DFT results

r2SCAN-D4//ωB97X-D3(BJ) predicts that the reactant complex of the gas-phase protolysis TiCp(OH)2Cl + H2O → TiCp(OH)3 + HCl (singlet) (remark: not checked against measurements) has a ΔH(298 K) relative to separated reactants of -33.9 kJ/mol.
PW6B95-D3(BJ)//ωB97X-D3(BJ) gives the reactant complex of the gas-phase abstraction Cu(P(CH3)3)Cp + OH → Cu(P(CH2)(CH3)2)Cp + H2O (doublet) (remark: not checked against measurements) a ΔH(298 K) relative to separated reactants of -169.6 kJ/mol.
PW6B95-D3(BJ)//ωB97X-D3(BJ) predicts that the reactant complex of the gas-phase abstraction Cu(Me-amd) + OH → Cu(CH3NC(CH3)NCH2) + H2O (doublet; Me-amd: N,N'-dimethylacetamidinate) (remark: not checked against measurements) has a ΔH(298 K) relative to separated reactants of -284.2 kJ/mol.
ωB97M-V//ωB97X-D3(BJ) predicts that the product complex of the gas-phase silylation Mo(CH2CHCH2)Cp(CO)2 + SiHCl3 → Mo(SiCl3)Cp(CO)2 + CH3CHCH2 (singlet) (remark: not checked against measurements) has a ΔH(298 K) relative to separated reactants of -57.2 kJ/mol.
PW6B95-D3(BJ)//ωB97X-D3(BJ) predicts that the prereactive complex in the gas-phase abstraction reaction of O atoms with Hf(CH3O)4 forming Hf(CH3O)3(HCHO) and OH (triplet) (remark: not checked against measurements) has a ΔH(298 K) relative to separated reactants of -50.1 kJ/mol.
PBE0-D3(BJ)//ωB97X-D3(BJ) predicts that the prereaction complex for gas-phase formation of RhH(NH2)2(PF3)3 from RhH(PF3)3 and N2H4 by oxidative addition (OA) (singlet) (remark: not checked against measurements) has a ΔH(298 K) relative to separated reactants of -74.2 kJ/mol.
ωB97M-V//ωB97X-D3(BJ) predicts that the reactant complex of the gas-phase protolysis Al(NH2)2Cl + NH3 → Al(NH2)3 + HCl (singlet) (remark: not checked against measurements) has a ΔH(298 K) relative to separated reactants of -100.8 kJ/mol.
PBE0-D3(BJ)//ωB97X-D3(BJ) gives an intermediate of the gas-phase silylation Ir(hfac)(CO)2 + Si2H6 → Ir(SiH3)(CO)2 + SiH3OC(CF3)(CHC(CF3)(O)) (singlet, whose only reacting bonds are the old Ir-O and the new Ir-Si; hfac: hexafluoroacetylacetonate) (remark: not checked against measurements) a ΔH(298 K) relative to separated reactants of -67.6 kJ/mol.
ωB97M-V//ωB97X-D3(BJ) gives the reactant complex of the gas-phase oxidative addition IrCl(CO)2 + CH3CH2I → Ir(C2H5)ClI(CO)2 (singlet) (remark: not checked against measurements) a ΔH(298 K) relative to separated reactants of -103.3 kJ/mol.
PW6B95-D3(BJ)//ωB97X-D3(BJ) gives the reactant complex of the gas-phase protolysis BCl(OH)2 + H2O → B(OH)3 + HCl (singlet) (remark: not checked against measurements) a ΔH(298 K) relative to separated reactants of -27.4 kJ/mol.
ωB97M-V//ωB97X-D3(BJ) predicts that the product complex of the gas-phase silylation Co(acac)2 + Si2H6 → Co(SiH3)(acac) + SiH3OC(CH3)(CHC(CH3)(O)) (quartet; acac: acetylacetonate) (remark: not checked against measurements) has a ΔH(298 K) relative to separated reactants of 36.1 kJ/mol.
PBE0-D3(BJ)//ωB97X-D3(BJ) gives an intermediate of the gas-phase ligand exchange Ir(acac)(cod) + BCl3 → Ir(cod)Cl + BCl2OC(CH3)(CHC(CH3)(O)) (singlet, with both the old and the new bonds; acac: acetylacetonate, cod: 1,5-cyclooctadiene) (remark: not checked against measurements) a ΔH(298 K) relative to separated reactants of -44.1 kJ/mol.